Calculated properties

## clean TaC(100) surface with an adsorbed Re_5 cluster, lowest form found, unreacted with the surface
DFT-PBEsol results
remark: the same calculation in r2SCAN+rVV10 missed its lab check
per-atom dissociation energy of the supported cluster into isolated adatoms: 2.05 eV
reaction energy for cluster(N) → cluster(N−1) + isolated adatom, all adsorbed: 2.16 eV
formation energy per atom with respect to bulk metal: 1.67 eV
average energy per atom needed to remove all atoms of the cluster from the surface to vacuum as free atoms: 7.12 eV
fragmentation energy into adsorbed clusters of 3 and 2 atoms: 3.68 eV

## Zr interstitial in a-Si3N4, mean over cells' lowest sites
DFT (r2SCAN) results
remark: not checked against measurements; a learned potential made the glass; the guest binds to a flaw of the glass in some cells
(4+/2+) defect level above the top of the valence band: 0.45 eV
(2+/0) defect level above the top of the valence band: 1.31 eV

## the reaction Si2H6* → SiH3SiH2* + H* on Si-terminated tetragonal MoSi2(112) precovered with 3.6 (Cp) per nm², 1.65 nm² cell
optB88-vdW//rev-vdW-DF2 results
remark: the same calculation in rev-vdW-DF2 missed its lab check on clean surfaces' barriers; the layer rearranges into a higher form than its reference, and a lower one may exist; the search may have missed a lower arrangement of the layer; the clean surface's cell may differ in width; it binds differently on the clean surface
TS energy shift, covered minus clean surface, gas-referenced: 0.70 eV

## antipolar orthorhombic (Pbca) ZrO2 with Gd on 12.5% of the cation sites and compensating vacancies on 3.12% of the O sites, clamped to the polar phase's (111) plane at 0% biaxial strain, in its own lowest orientation, one quasi-random Zr28Gd4O62 cell
HSE06 on r2SCAN+rVV10 geometries results
remark: not checked against measurements; 4f levels left out
theoretical band gap Eg (counting any defect levels): 5.22 eV

## titanium silicide (TiSi2) (space group Fddd, No. 70), vacancy-mediated Os diffusion, on Ti's site, paired with a vacancy of Ti, axes a < b < c
DFT (r2SCAN) results
QTAIM charge of Os in the ground-state configuration: -1.15 e
μ(Os) in the lowest-energy state: 0 μ_B
relaxation volume Ω_rel of the lowest-energy state: -9.9 Å^3
nearest osmium-silicon separation in the lowest-energy state: 2.51 Å
nearest osmium-titanium separation in the lowest-energy state: 3.18 Å

## a free-standing (001) film of 6 cation layers cut from monoclinic (P21/c) Hf0.5Zr0.5O2, Hf and Zr in alternate planes, 2×1 cell, bare, doped with 1 Ta for Hf and 1 N for O per 53 Å² cell, dopants in the middle layers
r2SCAN+rVV10 results
remark: not checked against measurements
layer-resolved mean bond-vector change on doping, cation layer 1 from the higher-E_vac face of the pristine film: 0.01 Å
layer-resolved mean bond-vector change on doping, cation layer 2 from the higher-E_vac face of the pristine film: 0.02 Å
layer-resolved mean bond-vector change on doping, cation layer 3 from the higher-E_vac face of the pristine film: 0.04 Å
layer-resolved mean bond-vector change on doping, cation layer 4 from the higher-E_vac face of the pristine film: 0.06 Å
layer-resolved mean bond-vector change on doping, cation layer 5 from the higher-E_vac face of the pristine film: 0.03 Å
layer-resolved mean bond-vector change on doping, cation layer 6 from the higher-E_vac face of the pristine film: 0.01 Å

## reaction Cu(hfac)(vtms)* → Cu(vtms)* + hfac* on Al/Cu-terminated θ-CuAl2(101), hfac: hexafluoroacetylacetonate, vtms: vinyltrimethylsilane, SiC5H12
rev-vdW-DF2 results
r(Cu···O) of the scissile bond in the transition structure: 2.63 Å
ν_imag of the transition state (magnitude, slab frozen): 37 cm⁻¹
net QTAIM charge on the adsorbate in the transition state: -1.62 e
ΔE_ZPE‡ for the forward reaction: 0.00 eV

## cassiterite (SnO2), Rh substituting for Sn (RhSn), charge +1, spin 1, about D2h symmetry, nucleus: O with 1 Rh at 1.96 Å and 2 Sn at 2.10 to 2.13 Å, 1.96 Å from the atom with the most spin, mean of 4 alike
PBEsol on HSE06 geometries results
remark: the sign means little, as η is near 1
¹⁷O quadrupolar coupling constant CQ: 5.12 MHz

## N_Si near the Si3N4/Si(001) interface, 4.3 Å into the Si from interface 1
hybrid DFT (HSE06) results
remark: one site in one model; a metastable level; this method missed its lab check
E(0/-1) − EV, with EV of Si: 0.85 eV

## monoclinic HfO2(-111) hydroxylated to 2.3 bridged and 2.3 terminal OH groups/nm², surface O atom (bonded to Hf, and to Ga of the adsorbate; accepting an H bond from O; level with the adsorbate-free surface's top heavy atom) beside the adsorbed product of the step O-H* + Ga(NMe2)3 → O-Ga(NMe2)2* + HNMe2, coverage 0.76 per nm²
PBEsol ΔSCF on r2SCAN+rVV10 geometries results
remark: its lab check passed, but had no case like this; the product may have lower forms
BE(O 1s) relative to E_vac of the surface prior to adsorption (single-line experimental calibration): 534.86 eV
EB(O 1s) − EB(substrate O 1s): -0.49 eV

## an intermediate of the gas-phase ligand exchange Ti(N(CH3)2)4 + SiH2Cl2 → TiH(N(CH3)2)3 + SiHCl2N(CH3)2, singlet, with both the old and the new bonds
PW6B95-D3(BJ)//ωB97X-D3(BJ) results
remark: not checked against measurements
enthalpy minus the summed enthalpies of the isolated reactants, all at 298 K: -19.3 kJ mol⁻¹

## Nb-Al compound NbAl3 (space group I4/mmm, No. 139), Cl trapped at a vacancy of Nb, Cl next to 8 Al, including the vacancy's formation, Cl taken from Cl2 gas, removed Nb referred to the pure element
PBEsol on rescaled r2SCAN geometries results
remark: not checked against measurements
dissolution energy neglecting zero-point vibrations: 2.62 eV
ZPE-corrected solution energy (ZPE from r2SCAN): 2.64 eV

## Langmuir–Hinshelwood step TiF4* + H* → TiF3* + HF* on H-precovered (17.1 H per nm²), Al-terminated Al3Ti(110), 1.4 nm² cell
harmonic transition-state theory on RPBE//rev-vdW-DF2 results
remark: the layer rearranges into a higher form than its reference, and a lower one may exist; the search may have missed a lower arrangement of the layer; the barrier may be too low, as DFT didn't follow the whole path; a lower path may have been missed; a lower minimum lies just before the saddle; only an estimate, as no saddle converged; may be too fast, as any rise to the separated fragments isn't counted
log10 of the forward rate coefficient in s⁻¹ per surface site at 200 °C, for unit coverages of the reactants: -11.4
log10 of the forward rate coefficient in s⁻¹ per surface site at 300 °C, for unit coverages of the reactants: -7.2
log10 of the forward rate coefficient in s⁻¹ per surface site at 400 °C, for unit coverages of the reactants: -4.2

## antiparallel bilayer of GaSe-type InS on SnSe2 in AbC CbbC stacking, sites lettered from the bottom, anions in capitals, strained to a common lattice
optB86b-vdW results
remark: not checked against measurements
electrostatic potential difference (vacuum above minus vacuum below): 25.2 mV

## W(110) surface with a 1/2 ML (2×1) oxygen overlayer in threefold sites, surface W atom (bonded to 2 O and 10 W, and to O of the adsorbate; 1.1 Å below the adsorbate-free surface's top heavy atom) beside reacted HCOOH (split into CH2O (on W) and O (on W)), coverage 0.88 per nm²
r2SCAN ΔSCF on r2SCAN+rVV10 geometries results
remark: its lab check passed, but had no case like this; other products may be lower
W 4f7/2 binding energy (referenced to the Fermi level, calibrated to one measured line): 32.09 eV
EB(W 4f7/2) − EB(substrate W 4f7/2): 0.70 eV
initial-state contribution to the W 4f7/2 core-level shift relative to the substrate peak: 0.78 eV
W 4f7/2 core-level shift from the substrate line (final-state part only): -0.08 eV

## the reaction CH3* → CH2* + H* on Si-terminated TaSi2(10-12) precovered with 7.9 CH3 per nm², 1.53 nm² cell
harmonic transition-state theory on r2SCAN+rVV10//rev-vdW-DF2 results
remark: the same calculation in rev-vdW-DF2 missed its lab check on clean surfaces' barriers; the surface itself rearranges; the layer rearranges into a higher form than its reference, and a lower one may exist; the layer has a lower arrangement that the search missed
base-10 logarithm of the forward reaction rate constant in s⁻¹ at 200 °C: 6.8
base-10 logarithm of the forward reaction rate constant in s⁻¹ at 300 °C: 7.7
base-10 logarithm of the forward reaction rate constant in s⁻¹ at 400 °C: 8.4

## Ge(001)-(2×1) with all other surface sites capped by H, reaction I* + H* → HI(g) (recombinative desorption) at facing atoms of two dimer rows (Ge-I and Sn-H), 2.56 nm² cell
r2SCAN+rVV10 results
remark: its electronic state is in doubt
ZPE(separated products) − ZPE(initial state): -0.05 eV

## bare GaAs(110), surface As atom (bonded to 3 Ga and As; 0.2 Å below the adsorbate-free surface's top heavy atom) beside reacted N2O (split into N2 (with no bond to the surface) and O (on Ga)), coverage 0.74 per nm²
PBEsol ΔSCF on r2SCAN+rVV10 geometries results
remark: its lab check passed, but had no case like this; other products may be lower
EB(As 3d5/2) − EB(substrate As 3d5/2): 0.46 eV

## amorphous InZnO_x (In/Zn = 2/1), In atom (bonded to 6 O; 3.71 Å from the defect) at interstitial H (charge -1; as a hydroxyl; nearest metals In at 2.2 Å, In at 2.5 Å, Zn at 2.5 Å, In at 2.9 Å and Zn at 3.2 Å)
LAK on r2SCAN geometries results
remark: such values missed their lab check, which had only other elements; a learned potential made the glass; it may ionize in a larger cell; metals trap two of the electrons, and in HSE06 such forms are almost never as stable as charge +1
indium-115 quadrupolar coupling C_Q: 67 MHz

## amorphous InGaZnO4 generated with a cooling rate of 3 K/ps, Ga atom (neighbours O at 1.78, 1.83, 1.85 and 1.95 Å; nearest metal Ga at 3.00 Å; 3.45 Å from the defect) at interstitial H (charge +1; as a hydroxyl; nearest metals In at 2.6 Å, In at 2.6 Å, In at 2.6 Å, Zn at 2.7 Å and Zn at 3.0 Å)
r2SCAN ΔSCF results
remark: not checked against measurements; a learned potential made the glass; without the cell's charged background, about 0.2 eV higher per unit of positive charge
ΔBE(Ga 2p) relative to the Ga mean in the defect-free film: 0.17 eV

## amorphous InGaO_x (In/Ga = 2/1), O atom (bonded to 2 In and 1 Ga; 2.94 Å from the defect) at an O vacancy holding one H (charge -1; as H on metal; the missing O was bonded to 2 In and 2 Ga; nearest metals In at 1.9 Å, Ga at 2.1 Å, In at 2.2 Å, Ga at 2.3 Å and Ga at 3.4 Å)
DFT (r2SCAN) results
remark: not checked against measurements; a learned potential made the glass; it may ionize in a larger cell; metals trap two of the electrons, and in HSE06 such forms are almost never as stable as charge +1; includes a lasting rearrangement of the glass; without the cell's charged background, about 0.2 eV higher per unit of positive charge; with the core hole its sign may differ
initial-state O 1s core-level binding energy shift relative to the O average in the defect-free film: -0.81 eV
ΔEB(O 1s, initial state) with respect to the same site in the defect-free cell: -0.14 eV

## adsorbate-free β-Si3N4(0001), reacted Si2H6 (split into SiH2 (on N and Si), H (on Si) and SiH3 (on N and Si)), coverage 0.67 per nm²
r2SCAN on r2SCAN+rVV10 geometries results
remark: the surface is metastable, as it has a lower form; other products may be lower
ΔE_vac (adsorbate-covered minus adsorbate-free surface): -0.53 eV

## AlSb (space group F-43m), Cu on Al's site
DD-RSH-CAM results
shortest Cu–Sb separation, defect charge -1: 2.56 Å
distance of the Cu atom from the lattice site, charge -1: 0.01 Å
shortest Cu–Sb separation, defect charge -2: 2.55 Å
distance of the Cu atom from the lattice site, charge -2: 0.03 Å

## m-Hf0.5Zr0.5O2 (space group P21/c) with substitutional Y at 3.12% of cation sites and H at 1.56% of anion sites, stress-free, one quasi-random Zr16Hf15YO63H cell
DFT (LDA) results
remark: not checked against measurements
E − E_Pca2_1: -40.4 meV per formula unit

## HfOF2 in amorphous form, reaction Hf* + 4 F* + 3 HI(g) → Hf vacancy + HfFI3(g) + 3 HF(g) at a top Hf atom (originally bonded to 6 F), 1.39 nm² cell
rev-vdW-DF2//r2SCAN+rVV10 results
remark: r2SCAN+rVV10 missed its lab check on which materials etch; one site of one small amorphous model
energy of the overall reaction per atom removed: 3.34 eV

## amorphous In-Zn oxide (In:Zn = 5:1), O atom (bonded to 3 In and 1 Zn; 3.93 Å from the defect) at interstitial H (charge -1; as a hydroxyl; nearest metals Zn at 2.4 Å, In at 2.6 Å, In at 2.6 Å, In at 2.7 Å and In at 2.9 Å)
LAK on r2SCAN geometries results
remark: such values missed their lab check; a learned potential made the glass; metals trap two of the electrons, and in HSE06 such forms are almost never as stable as charge +1; includes a lasting rearrangement of the glass
C_Q (e²qQ/h) of ¹⁷O: -2.14 MHz

## cubic Y2O3 (space group Ia-3, No. 206), F–Hf defect pair (FO–HfY), in its lowest form at each charge
DD-r2SCAN results
remark: not checked against measurements
lowest principal value of the force dipole tensor at defect charge q = 0 (positive when it dilates the crystal): -4.9 eV
median of the three elastic dipole tensor eigenvalues for the defect with charge 0 (positive when the crystal tends to expand): -1.9 eV
highest principal component of the elastic dipole tensor, P_max (charge state 0, positive for expansion of the host): -1.2 eV

## O vacancy near the SiO2/GaN interface, polar faces of GaN, 1.2 Å into the amorphous SiO2 from interface 1, the Ga face, (0001), of GaN against SiO2, total charge 0, reaction: the O vacancy + H2 → 2 H on its cations
r2SCAN+rVV10 results
remark: one path at one site in one model; not checked against measurements
EIS relative to neutral site + H2(g): -0.23 eV
ΔEFS vs. neutral site + H2(g): -1.07 eV

## monoclinic ZrO2, Y–H defect pair (Y_Zr–H_i), charge -1, spin 1/2, about C1 symmetry, nucleus: Zr with 7 O at 2.14 to 2.26 Å and 1 H at 2.35 Å, with the most spin
PBEsol on HSE06 geometries results
remark: hardly checked against measurements for such a metal; this charge is never the stable one; much of the isotropic part may be the PAW potential's error; the isotropic part is numerically unsure by about 3 MHz; the orbital term is left out, and may be large; the isotropic part lacks core polarization
isotropic component of the ⁹¹Zr hyperfine tensor: 34.6 MHz

## gaseous InMe3(OMe2), name: (dimethyl ether)trimethylindium
G0W0@ωB97X-D3(BJ)//ωB97X-D3(BJ) results
binding energy of occupied level 1, counted from the highest, with levels of like energy grouped: 8.7 eV

## amorphous SiO2 with 4.1 OH per nm², reaction O-H* + O-WCl5* → (O)2WCl4* + HCl (later ligand exchange; following O-H* + WCl6 → O-WCl5* + HCl; the grafted W is bonded to one O of the surface), 1.45 nm² cell
r2SCAN+rVV10 results
remark: one patch of a glass that a learned potential made
Bader net atomic charge on the reacting O atom, transition state: -1.45 e
Bader net atomic charge on the reacting H atom, transition state: 0.60 e
Bader net atomic charge on the reacting W atom, transition state: 2.69 e
Bader net atomic charge on the reacting Cl atom, transition state: -0.64 e

## breaking of the Al-P bond in a cluster model of AlP, AlCl2(H2O)-PH2, on reaction with H3PO4 in the aqueous phase, 3 further explicit waters, etchant at 1 mol/L, a path on which the metal first binds the new group
PBE0-D3(BJ)/SMD//B3LYP-D4 results
remark: this method missed its lab check; no saddle was found, so a constrained structure stands in for it; in ωB97M-V/SMD it lies below a neighboring minimum, so is no barrier from that side; includes the metal's uptake of water; the metal may hold too few waters
Gibbs free energy of the fourth transition state (Al-P bond cleavage) relative to the separated reactants at 25 °C: -85.1 kJ mol⁻¹